Relaxed structures from a DFT study of interstitial O near the interface of Al2O3 on 4H-SiC(0001)

They can include metastable forms and reference structures, such as a clean host or a free molecule. Learned potentials proposed many of the starting structures, and made any amorphous part.

A periodic cell (Al50C75H4O82Si75, charge -2), relaxed in r2SCAN:
286
Lattice="11.0974 0 0 -0.4268 11.0892 0 0.2194 0.2714 24.2736" pbc="T T T"
C 8.173 0.787 0.123
C 4.282 4.513 0.17
C 6.484 6.698 0.216
C 0.445 8.241 0.152
C 5.584 9.643 0.197
C 0.053 0.119 0.313
C 5.181 1.546 0.302
C 2.241 2.392 0.294
C 10.319 3.073 0.274
C 7.336 3.736 0.264
C 3.454 7.571 0.318
C 8.664 8.928 0.282
C 2.568 10.513 0.328
C 1.259 5.261 0.393
C 9.454 5.993 0.428
Si 6.478 0.278 0.787
Si 8.604 2.509 0.817
Si 5.604 3.302 0.81
Si 4.755 6.234 0.768
Si 1.707 7.044 0.822
Si 6.884 8.427 0.8
Si 0.48 1.866 0.874
Si 7.724 5.465 0.886
Si 3.929 9.253 0.93
Si 0.861 9.92 0.89
Si 8.994 10.695 0.862
Si 3.5 1.126 0.952
Si 2.643 4.096 0.97
Si 9.912 7.715 0.96
Si 10.688 4.753 1.063
C 6.465 0.323 2.727
C 8.601 2.53 2.75
C 5.594 3.3 2.743
C 4.738 6.261 2.716
C 6.905 8.462 2.73
C 3.469 1.094 2.812
C 0.506 1.828 2.779
C 2.615 4.053 2.831
C 7.729 5.494 2.788
C 1.755 6.998 2.753
C 9.888 7.726 2.83
C 3.89 9.246 2.805
C 0.906 9.943 2.782
C 9.023 10.687 2.767
C 10.709 4.76 2.897
Si 1.76 0.582 3.41
Si 9.876 1.321 3.395
Si 6.885 2.053 3.359
Si 3.91 2.821 3.422
Si 8.989 4.253 3.432
Si 6.015 5.022 3.381
Si 3.047 5.787 3.399
Si 0.064 6.499 3.447
Si 8.161 7.224 3.398
Si 5.186 7.979 3.365
Si 2.188 8.716 3.408
Si 10.295 9.457 3.416
Si 7.312 10.188 3.376
Si 4.343 10.949 3.411
Si 0.912 3.537 3.454
C 1.762 0.574 5.304
C 9.875 1.32 5.3
C 6.879 2.054 5.276
C 3.899 2.802 5.313
C 0.914 3.53 5.335
C 9.004 4.266 5.322
C 6.019 5.019 5.288
C 3.042 5.765 5.302
C 0.061 6.493 5.331
C 8.161 7.23 5.299
C 5.177 7.972 5.278
C 2.188 8.707 5.306
C 10.298 9.456 5.306
C 7.31 10.186 5.282
C 4.325 10.936 5.303
Si 6.46 0.33 5.911
Si 3.47 1.073 5.923
Si 0.484 1.802 5.934
Si 8.58 2.542 5.924
Si 5.611 3.294 5.916
Si 2.621 4.036 5.935
Si 10.72 4.762 5.94
Si 7.728 5.506 5.923
Si 4.75 6.252 5.921
Si 1.765 6.984 5.944
Si 9.868 7.727 5.926
Si 6.881 8.463 5.915
Si 3.9 9.203 5.919
Si 0.909 9.937 5.928
Si 9.014 10.683 5.918
C 6.451 0.321 7.796
C 3.467 1.067 7.806
C 0.485 1.796 7.819
C 8.575 2.54 7.815
C 5.612 3.293 7.807
C 2.619 4.026 7.824
C 10.721 4.757 7.825
C 7.736 5.508 7.808
C 4.749 6.246 7.813
C 1.763 6.971 7.83
C 9.868 7.725 7.804
C 6.876 8.459 7.805
C 3.895 9.198 7.815
C 0.912 9.926 7.813
C 9.012 10.679 7.804
Si 8.147 0.809 8.436
Si 5.18 1.563 8.423
Si 2.195 2.298 8.446
Si 10.288 3.022 8.437
Si 4.33 4.519 8.446
Si 9.441 6.005 8.447
Si 8.581 8.951 8.439
Si 2.614 10.433 8.448
Si 10.728 11.152 8.438
Si 7.312 3.796 8.46
Si 1.331 5.245 8.465
Si 6.459 6.732 8.453
Si 3.469 7.474 8.457
Si 0.476 8.199 8.452
Si 5.603 9.688 8.456
C 8.128 0.796 10.326
C 5.177 1.569 10.291
C 10.275 3.002 10.315
C 4.328 4.507 10.343
C 9.454 6.014 10.318
C 6.462 6.724 10.333
C 0.48 8.181 10.341
C 8.576 8.951 10.315
C 2.612 10.437 10.346
C 10.732 11.132 10.323
C 2.201 2.297 10.352
C 7.319 3.809 10.379
C 1.324 5.222 10.374
C 3.459 7.467 10.355
C 5.596 9.683 10.359
Si 3.488 1.073 10.948
Si 0.479 1.778 10.906
Si 8.561 2.514 10.899
Si 5.615 3.279 10.94
Si 9.001 10.665 10.912
Si 6.415 0.323 10.973
Si 2.623 4.018 10.955
Si 10.68 4.739 10.957
Si 7.776 5.559 11.033
Si 4.763 6.242 10.952
Si 1.75 6.943 10.968
Si 9.856 7.734 10.966
Si 6.875 8.441 10.998
Si 3.892 9.193 10.96
Si 0.914 9.895 10.961
H 0.512 1.736 12.38
H 4.739 6.214 12.442
O 10.537 4.651 12.537
O 9.066 10.721 12.544
O 6.214 0.421 12.61
O 3.62 1.147 12.615
O 8.447 2.42 12.552
O 5.585 3.175 12.608
O 2.767 4.011 12.633
O 1.818 6.895 12.621
O 9.741 7.891 12.615
O 6.902 8.306 12.593
O 3.82 9.298 12.598
O 0.913 9.692 12.598
O 7.955 5.731 12.654
Al 4.281 10.861 13.512
Al 3.981 2.85 13.576
Al 8.068 7.404 13.573
Al 6.894 2.271 13.716
Al 9.353 4.044 13.697
Al 1.999 8.462 13.692
Al 10.134 9.388 13.728
Al 9.568 1.004 13.775
Al 2.554 5.375 13.97
O 10.333 2.574 14.148
O 10.472 11.071 14.425
O 7.712 3.713 14.547
O 7.963 0.979 14.596
O 5.075 1.813 14.607
O 8.663 8.852 14.626
O 2.722 10.093 14.582
O 3.919 4.328 14.743
O 2.878 7.037 14.718
O 2.022 1.643 14.836
O 0.47 8.728 14.759
Al 1.102 11.007 14.864
O 1.244 4.517 14.95
Al 0.707 2.768 15.085
O 9.732 5.166 15.079
O 5.203 10.374 15.1
O 7.581 6.755 15.222
Al 7.859 5.064 15.727
Al 6.702 11.13 15.795
Al 0.113 5.463 15.98
Al 3.864 9.541 16.033
Al 4.736 1.344 16.278
Al 8.112 8.309 16.257
Al 4.423 4.348 16.443
Al 2.868 7.121 16.495
O 0.991 6.847 16.582
Al 0.399 8.571 16.599
O 0.606 10.62 16.609
O 10.992 2.361 16.658
O 6.21 4.295 16.696
O 4.55 7.957 16.742
O 2.323 8.838 16.845
O 6.403 1.346 16.852
O 7.431 9.997 16.899
O 3.474 11.044 16.956
O 4.007 2.731 17.121
O 9.729 8.425 17.072
O 8.745 4.956 17.325
O 3.222 5.477 17.259
Al 0.253 0.888 17.549
O 0.289 4.681 17.609
Al 6.869 2.895 17.692
O 7.242 7.466 17.709
Al 9.996 3.536 17.77
Al 1.959 10.418 17.836
O 8.544 2.51 18.014
O 1.866 1.05 18.349
Al 5.454 7.728 18.304
Al 1.831 5.107 18.408
Al 8.306 6.246 18.457
O 9.675 11.286 18.535
Al 3.294 2.071 18.61
O 0.571 8.87 18.597
Al 7.203 10.237 18.693
Al 9.903 8.711 18.869
O 5.602 9.484 18.859
O 2.331 3.501 19.178
O 4.653 1.045 19.267
O 10.559 2.698 19.323
O 6.2 3.251 19.321
O 9.659 6.995 19.344
Al 9.148 1.438 19.401
O 5.647 6.298 19.362
O 2.626 9.961 19.386
O 3.681 7.718 19.527
O 7.407 0.722 19.576
Al 1.954 8.226 19.638
O 8.355 9.291 19.629
Al 4.282 10.365 19.623
O 1.549 6.329 19.668
O 8.033 5.24 19.868
Al 0.979 2.853 20.146
Al 6.283 4.847 20.174
Al 5.94 1.845 20.406
Al 4.363 6.589 20.71
O 4.603 4.722 20.929
Al 9.291 6.138 20.93
O 1.484 1.367 21.051
O 10.379 9.635 21.122
O 9.576 1.038 21.208
O 0.736 4.171 21.254
O 1.623 8.61 21.435
Al 8.545 9.163 21.44
O 4.384 10.071 21.375
Al 11.141 0.272 21.518
Al 1.326 5.933 21.457
O 4.55 1.952 21.551
O 10.85 6.825 21.716
O 8.243 7.392 21.687
O 5.58 7.669 21.74
O 7.25 2.276 21.801
O 6.716 5.103 21.982
O 3.02 6.114 21.955
O 7.163 10.225 21.969
Al 2.998 1.49 22.113
O 9.325 4.58 22.058
Al 2.917 9.467 22.19
Al 8.189 0.833 22.365
Al 0.005 8.483 22.424
Al 3.846 4.566 22.523
Al 6.837 6.754 22.531
Al 5.6 9.361 22.491
Al 7.754 3.852 22.576
Al 10.876 4.122 22.77
O 2.689 2.961 23.084
O 2.635 11.008 23.071
O 0.373 0.459 23.169
O 3.769 8.415 23.246
O 9.334 9.158 23.152
O 1.068 5.295 23.288
H 5.337 1.826 23.477
H 9.738 6.282 23.614

A periodic cell (Al50C75H4O82Si75, charge -2), relaxed in r2SCAN:
286
Lattice="11.0974 0 0 -0.4268 11.0892 0 0.2194 0.2714 24.2736" pbc="T T T"
C 8.169 0.763 0.118
C 4.294 4.44 0.102
C 0.448 8.215 0.143
C 6.487 6.665 0.206
C 5.589 9.614 0.193
C 0.048 0.097 0.319
C 5.175 1.507 0.31
C 10.327 3.042 0.302
C 7.339 3.704 0.271
C 3.46 7.54 0.291
C 8.661 8.897 0.281
C 2.571 10.492 0.315
C 2.195 2.345 0.352
C 1.258 5.24 0.386
C 9.454 5.967 0.433
Si 4.75 6.178 0.724
Si 6.479 0.248 0.791
Si 8.609 2.483 0.825
Si 5.605 3.269 0.808
Si 1.712 7.017 0.817
Si 6.886 8.393 0.799
Si 0.464 1.831 0.933
Si 2.649 4.062 0.927
Si 7.727 5.436 0.888
Si 3.933 9.221 0.918
Si 0.857 9.896 0.877
Si 8.99 10.667 0.856
Si 3.487 1.1 0.961
Si 9.913 7.689 0.956
Si 10.693 4.73 1.069
C 6.463 0.298 2.727
C 5.592 3.272 2.74
C 4.733 6.228 2.69
C 1.756 6.978 2.748
C 6.902 8.435 2.725
C 3.464 1.069 2.816
C 0.491 1.8 2.816
C 8.597 2.504 2.756
C 2.615 4.034 2.81
C 7.727 5.47 2.788
C 9.888 7.704 2.826
C 3.887 9.221 2.792
C 0.907 9.922 2.773
C 9.019 10.664 2.764
C 10.707 4.739 2.902
Si 1.756 0.557 3.418
Si 9.866 1.296 3.41
Si 6.881 2.03 3.361
Si 3.903 2.803 3.416
Si 8.988 4.23 3.434
Si 6.011 4.997 3.373
Si 3.045 5.761 3.386
Si 0.064 6.478 3.445
Si 8.161 7.2 3.396
Si 5.182 7.948 3.35
Si 2.185 8.693 3.402
Si 10.293 9.436 3.411
Si 7.31 10.162 3.375
Si 4.34 10.924 3.409
Si 0.914 3.518 3.453
C 1.759 0.553 5.308
C 9.866 1.3 5.309
C 6.874 2.034 5.277
C 3.894 2.784 5.309
C 0.913 3.514 5.335
C 9.001 4.246 5.324
C 6.015 5 5.282
C 3.04 5.746 5.294
C 0.059 6.476 5.329
C 8.159 7.211 5.296
C 5.173 7.95 5.267
C 2.185 8.688 5.3
C 10.295 9.439 5.303
C 7.306 10.166 5.28
C 4.322 10.915 5.3
Si 6.456 0.31 5.911
Si 3.467 1.055 5.921
Si 0.479 1.786 5.934
Si 8.573 2.524 5.928
Si 5.606 3.276 5.913
Si 2.618 4.019 5.933
Si 10.718 4.745 5.938
Si 7.723 5.488 5.92
Si 4.745 6.232 5.915
Si 1.764 6.966 5.938
Si 9.866 7.71 5.922
Si 6.876 8.443 5.91
Si 3.896 9.183 5.913
Si 0.907 9.918 5.927
Si 9.009 10.664 5.919
C 6.446 0.306 7.797
C 3.464 1.054 7.804
C 0.48 1.784 7.817
C 8.569 2.527 7.819
C 5.608 3.279 7.804
C 2.615 4.014 7.822
C 10.717 4.743 7.822
C 7.731 5.494 7.806
C 4.745 6.232 7.809
C 1.76 6.957 7.825
C 9.864 7.712 7.8
C 6.87 8.445 7.801
C 3.89 9.183 7.81
C 0.908 9.912 7.81
C 9.007 10.665 7.803
Si 8.141 0.796 8.438
Si 5.176 1.55 8.422
Si 2.191 2.285 8.443
Si 10.283 3.011 8.438
Si 4.326 4.505 8.444
Si 9.438 5.992 8.443
Si 6.455 6.719 8.45
Si 0.473 8.185 8.446
Si 8.577 8.938 8.436
Si 2.611 10.419 8.444
Si 10.724 11.14 8.433
Si 7.307 3.784 8.46
Si 1.326 5.232 8.463
Si 3.465 7.46 8.454
Si 5.596 9.673 8.455
C 8.12 0.789 10.33
C 5.172 1.56 10.291
C 2.195 2.289 10.348
C 10.27 2.995 10.318
C 4.323 4.498 10.341
C 9.452 6.006 10.313
C 6.457 6.717 10.33
C 0.48 8.172 10.334
C 8.572 8.945 10.311
C 2.61 10.428 10.342
C 10.728 11.126 10.314
C 7.312 3.802 10.379
C 1.318 5.213 10.371
C 3.454 7.457 10.353
C 5.585 9.67 10.361
Si 3.482 1.066 10.945
Si 0.474 1.77 10.904
Si 8.555 2.51 10.901
Si 5.609 3.271 10.942
Si 4.76 6.232 10.95
Si 0.909 9.89 10.946
Si 8.999 10.662 10.91
Si 6.405 0.31 10.976
Si 2.617 4.01 10.951
Si 10.675 4.733 10.961
Si 7.774 5.555 11.03
Si 1.747 6.933 10.966
Si 9.856 7.727 10.956
Si 6.87 8.435 10.991
Si 3.88 9.181 10.965
H 0.507 1.727 12.378
H 4.737 6.206 12.44
O 10.534 4.66 12.544
O 9.084 10.736 12.54
O 6.195 0.393 12.608
O 3.605 1.145 12.611
O 8.444 2.43 12.553
O 5.575 3.17 12.612
O 2.752 4.009 12.627
O 7.962 5.742 12.645
O 1.824 6.891 12.62
O 9.758 7.892 12.603
O 6.902 8.316 12.586
O 3.773 9.283 12.614
O 0.908 9.699 12.584
Al 4.274 10.878 13.532
Al 3.949 2.842 13.581
Al 8.087 7.429 13.555
Al 6.899 2.314 13.72
Al 9.356 4.061 13.715
Al 2.052 8.487 13.667
Al 10.183 9.411 13.698
Al 9.572 1.016 13.777
Al 2.546 5.391 13.957
O 10.332 2.587 14.163
O 10.495 11.096 14.42
O 7.708 3.749 14.547
O 7.956 1.016 14.587
O 5.051 1.811 14.606
O 8.702 8.891 14.586
O 2.75 10.148 14.606
O 3.892 4.324 14.739
O 2.907 7.053 14.704
O 0.521 8.761 14.743
O 2.035 1.679 14.842
Al 1.117 11.037 14.875
O 1.239 4.544 14.955
Al 0.706 2.794 15.103
O 9.73 5.158 15.127
O 5.211 10.408 15.132
O 7.611 6.792 15.187
Al 7.851 5.113 15.725
Al 6.708 11.191 15.809
Al 0.119 5.492 15.991
Al 3.884 9.573 16.066
Al 8.178 8.381 16.216
Al 4.722 1.355 16.281
Al 4.391 4.343 16.437
Al 2.892 7.134 16.478
O 1.02 6.869 16.569
Al 0.441 8.596 16.57
O 0.632 10.643 16.62
O 11.022 2.409 16.689
O 6.16 4.305 16.661
O 4.562 7.979 16.742
O 2.341 8.855 16.849
O 6.382 1.389 16.862
O 7.511 10.105 16.886
O 9.794 8.479 17.026
O 3.506 11.061 17.04
O 3.984 2.726 17.146
O 3.215 5.486 17.255
O 8.604 4.997 17.367
Al 0.255 0.912 17.549
O 0.249 4.743 17.633
O 7.3 7.652 17.608
Al 6.878 2.95 17.658
Al 9.94 3.615 17.796
Al 1.957 10.405 17.878
O 8.539 2.517 17.973
Al 5.534 7.773 18.262
O 1.865 1.032 18.393
Al 1.825 5.123 18.405
O 10.105 0.258 18.548
Al 8.028 6.269 18.542
Al 3.266 2.085 18.633
O 0.602 8.857 18.626
Al 7.27 10.271 18.679
Al 9.911 8.634 18.82
O 5.647 9.528 18.848
O 2.298 3.511 19.17
O 6.126 6.325 19.159
O 10.506 2.767 19.344
O 6.212 3.271 19.302
O 9.546 6.971 19.306
Al 9.135 1.484 19.395
O 2.709 9.897 19.382
O 4.585 1.099 19.484
O 3.813 7.626 19.513
O 7.408 0.75 19.586
Al 2.02 8.184 19.632
O 8.415 9.316 19.626
Al 4.339 10.392 19.634
O 1.599 6.333 19.687
O 8.159 5.081 19.925
Al 0.94 2.865 20.131
Al 6.378 4.87 20.142
Al 5.927 1.946 20.437
O 4.683 4.896 20.722
Al 9.333 6.091 20.902
Al 4.321 6.633 20.862
O 1.458 1.374 21.028
O 9.564 1.062 21.223
O 10.419 9.643 21.166
O 0.742 4.159 21.266
O 1.688 8.574 21.429
Al 8.58 9.132 21.43
O 4.43 10.104 21.393
Al 11.124 0.28 21.532
Al 1.349 5.893 21.489
O 4.369 2.461 21.626
O 10.873 6.822 21.66
O 8.258 7.349 21.663
O 5.607 7.649 21.737
O 7.173 2.243 21.831
O 6.696 5.058 21.993
O 3.048 5.954 21.993
O 7.187 10.193 21.961
Al 2.898 1.559 22.142
O 9.348 4.549 22.119
Al 2.94 9.495 22.188
Al 4.011 4.31 22.324
Al 8.178 0.806 22.359
Al 0.036 8.457 22.412
Al 6.869 6.718 22.531
Al 5.636 9.348 22.496
Al 7.772 3.835 22.59
Al 10.906 4.069 22.796
O 2.67 11.05 23.039
O 0.404 0.493 23.178
O 2.448 2.91 23.162
O 3.769 8.383 23.21
O 9.333 9.12 23.154
O 1 5.338 23.299
H 5.343 1.793 23.49
H 9.74 6.248 23.619

A periodic cell (Al50C75H4O82Si75, charge -2), relaxed in r2SCAN:
286
Lattice="11.0974 0 0 -0.4268 11.0892 0 0.2194 0.2714 24.2736" pbc="T T T"
C 8.144 0.767 0.121
C 4.266 4.426 0.126
C 6.467 6.654 0.25
C 0.402 8.193 0.183
C 5.57 9.609 0.21
C 0.029 0.074 0.304
C 5.152 1.497 0.315
C 10.287 3.031 0.271
C 7.311 3.708 0.256
C 3.42 7.526 0.294
C 8.646 8.901 0.28
C 2.555 10.466 0.275
C 2.168 2.329 0.352
C 1.224 5.216 0.382
C 9.421 5.957 0.441
Si 4.718 6.172 0.734
Si 6.456 0.242 0.799
Si 8.576 2.481 0.818
Si 5.578 3.259 0.81
Si 1.676 7 0.818
Si 6.864 8.389 0.808
Si 0.434 1.817 0.909
Si 2.618 4.045 0.937
Si 7.699 5.428 0.907
Si 3.895 9.208 0.903
Si 0.848 9.876 0.868
Si 8.969 10.665 0.855
Si 3.459 1.068 0.952
Si 9.886 7.678 0.974
Si 10.662 4.714 1.06
C 6.444 0.288 2.733
C 5.574 3.26 2.743
C 4.71 6.216 2.7
C 6.886 8.428 2.733
C 3.443 1.053 2.813
C 0.466 1.786 2.801
C 8.574 2.497 2.753
C 2.591 4.019 2.815
C 7.707 5.456 2.803
C 1.731 6.959 2.753
C 9.859 7.691 2.839
C 3.868 9.207 2.79
C 0.889 9.91 2.772
C 9 10.656 2.764
C 10.683 4.723 2.897
Si 1.735 0.544 3.411
Si 9.845 1.287 3.405
Si 6.861 2.019 3.364
Si 3.883 2.786 3.412
Si 0.891 3.503 3.449
Si 8.968 4.218 3.439
Si 5.988 4.985 3.378
Si 3.023 5.748 3.39
Si 0.041 6.463 3.445
Si 8.138 7.189 3.406
Si 5.159 7.939 3.351
Si 2.166 8.679 3.398
Si 10.276 9.426 3.409
Si 7.291 10.153 3.378
Si 4.318 10.908 3.407
C 1.742 0.542 5.307
C 9.851 1.289 5.308
C 6.859 2.022 5.281
C 3.879 2.77 5.309
C 0.896 3.499 5.333
C 8.985 4.233 5.329
C 5.999 4.987 5.288
C 3.024 5.732 5.299
C 0.041 6.461 5.331
C 8.141 7.199 5.304
C 5.157 7.938 5.272
C 2.169 8.675 5.301
C 10.28 9.427 5.305
C 7.291 10.154 5.285
C 4.306 10.902 5.302
Si 6.44 0.297 5.912
Si 3.451 1.041 5.92
Si 0.465 1.773 5.933
Si 8.559 2.511 5.929
Si 5.59 3.262 5.914
Si 2.603 4.004 5.93
Si 10.703 4.731 5.939
Si 7.707 5.475 5.923
Si 4.73 6.22 5.917
Si 1.748 6.953 5.936
Si 9.85 7.698 5.923
Si 6.86 8.431 5.914
Si 3.88 9.17 5.913
Si 0.892 9.906 5.925
Si 8.995 10.652 5.919
C 6.434 0.291 7.801
C 3.453 1.041 7.808
C 0.47 1.771 7.821
C 8.559 2.512 7.821
C 5.597 3.265 7.808
C 2.605 3.998 7.822
C 10.707 4.729 7.825
C 7.721 5.481 7.809
C 4.735 6.218 7.813
C 1.749 6.943 7.825
C 9.853 7.7 7.803
C 6.859 8.431 7.808
C 3.878 9.17 7.814
C 0.898 9.899 7.813
C 8.996 10.652 7.806
Si 8.13 0.782 8.44
Si 5.166 1.536 8.425
Si 2.182 2.272 8.447
Si 10.273 2.996 8.437
Si 4.316 4.492 8.443
Si 9.428 5.98 8.442
Si 0.464 8.171 8.446
Si 8.567 8.925 8.439
Si 2.601 10.408 8.447
Si 10.713 11.127 8.434
Si 7.298 3.771 8.459
Si 1.319 5.218 8.459
Si 6.446 6.705 8.455
Si 3.454 7.445 8.453
Si 5.586 9.658 8.457
C 8.112 0.775 10.334
C 5.168 1.547 10.296
C 10.263 2.981 10.319
C 4.318 4.484 10.341
C 9.447 5.994 10.313
C 6.454 6.7 10.341
C 0.475 8.157 10.338
C 8.566 8.932 10.317
C 10.72 11.112 10.318
C 2.191 2.276 10.359
C 7.31 3.79 10.377
C 1.319 5.2 10.368
C 3.447 7.44 10.352
C 5.578 9.651 10.364
C 2.602 10.417 10.352
Si 0.467 1.756 10.905
Si 8.546 2.496 10.902
Si 5.608 3.26 10.937
Si 10.679 4.722 10.946
Si 0.9 9.875 10.947
Si 8.991 10.65 10.912
Si 6.398 0.292 10.977
Si 3.481 1.057 10.957
Si 2.616 3.998 10.957
Si 7.776 5.537 11.034
Si 4.754 6.216 10.95
Si 1.743 6.917 10.969
Si 9.852 7.715 10.958
Si 6.867 8.418 11
Si 3.871 9.162 10.96
H 0.497 1.711 12.378
H 4.723 6.191 12.442
O 10.566 4.662 12.529
O 9.074 10.731 12.545
O 6.183 0.352 12.607
O 3.624 1.138 12.629
O 8.433 2.427 12.558
O 5.588 3.179 12.607
O 2.765 4.01 12.637
O 1.825 6.875 12.628
O 9.755 7.886 12.608
O 6.911 8.288 12.598
O 3.761 9.253 12.61
O 0.888 9.676 12.588
O 7.989 5.709 12.657
Al 4.261 10.83 13.495
Al 3.977 2.872 13.589
Al 8.115 7.421 13.56
Al 9.359 4.1 13.682
Al 2.018 8.484 13.68
Al 10.19 9.424 13.695
Al 9.572 1.038 13.76
Al 6.9 2.345 13.751
Al 2.559 5.416 13.95
O 10.332 2.614 14.138
O 10.508 11.122 14.397
O 7.963 1.019 14.597
O 5.118 1.903 14.631
O 7.734 3.763 14.567
O 8.717 8.894 14.6
O 2.727 10.15 14.588
O 3.932 4.379 14.744
O 2.889 7.08 14.718
O 2.058 1.716 14.826
O 0.492 8.756 14.766
Al 1.122 11.081 14.874
O 1.26 4.564 14.954
Al 0.714 2.818 15.06
O 9.765 5.211 15.066
O 5.185 10.424 15.109
O 7.634 6.799 15.214
Al 7.906 5.112 15.741
Al 6.691 11.177 15.785
Al 0.136 5.504 15.992
Al 3.853 9.612 16.058
Al 8.187 8.381 16.22
Al 4.746 1.403 16.276
Al 4.45 4.404 16.442
Al 2.862 7.167 16.485
O 11.004 2.391 16.634
O 0.992 6.899 16.607
Al 0.406 8.629 16.605
O 0.625 10.691 16.607
O 6.244 4.351 16.73
O 4.554 8.014 16.76
O 2.333 8.888 16.846
O 6.406 1.382 16.877
O 7.416 10.019 16.87
O 3.484 11.121 16.991
O 4.036 2.788 17.143
O 9.753 8.515 17.112
O 8.851 5.03 17.32
O 3.244 5.538 17.264
Al 0.262 0.945 17.576
O 0.339 4.715 17.63
O 7.33 7.482 17.647
Al 6.874 2.926 17.737
Al 10.04 3.566 17.75
Al 1.954 10.456 17.858
O 8.566 2.578 18.013
Al 5.658 7.82 18.158
O 1.876 1.104 18.366
Al 1.871 5.175 18.437
Al 8.5 6.379 18.404
Al 3.287 2.137 18.612
O 0.597 9.025 18.623
O 9.708 11.235 18.554
Al 7.173 10.298 18.664
O 5.562 9.53 18.813
Al 9.911 8.955 18.949
O 10.616 2.641 19.246
O 2.349 3.558 19.199
O 4.613 1.189 19.45
Al 9.148 1.442 19.381
O 6.211 3.387 19.351
O 5.425 6.578 19.37
O 9.761 7.14 19.37
O 2.707 10.016 19.357
O 7.455 0.759 19.503
O 8.228 9.27 19.594
O 1.667 6.434 19.688
Al 4.339 10.468 19.675
O 7.991 5.47 19.798
Al 1.827 8.379 19.818
Al 0.992 2.854 20.13
Al 6.264 5.08 20.093
Al 5.766 2.131 20.547
O 3.44 8.122 20.549
O 4.664 4.874 20.871
Al 9.327 6.228 20.925
O 1.453 1.357 21.028
Al 4.324 6.693 20.954
O 10.211 9.682 21.007
O 9.566 1.143 21.217
O 0.692 4.177 21.215
Al 8.486 9.184 21.408
O 4.515 10.316 21.431
Al 11.104 0.273 21.502
Al 1.336 5.894 21.509
O 1.383 8.99 21.511
O 4.31 2.438 21.659
O 10.901 6.881 21.705
O 8.278 7.425 21.726
O 7.136 2.303 21.824
O 5.665 7.761 21.842
O 6.748 5.172 21.938
O 9.312 4.592 22.004
Al 3.031 9.334 21.973
O 7.192 10.292 21.972
O 2.999 5.911 22.068
Al 2.875 1.466 22.186
Al 8.17 0.886 22.358
Al 3.913 4.299 22.398
Al -0.062 8.544 22.483
Al 5.658 9.463 22.513
Al 7.73 3.903 22.565
Al 6.886 6.785 22.587
Al 10.845 4.075 22.755
O 2.708 10.965 23.032
O 9.332 9.191 23.141
O 0.39 0.407 23.152
O 2.432 2.878 23.156
O 3.692 8.353 23.224
O 0.953 5.295 23.297
H 5.325 1.772 23.496
H 9.706 6.248 23.627
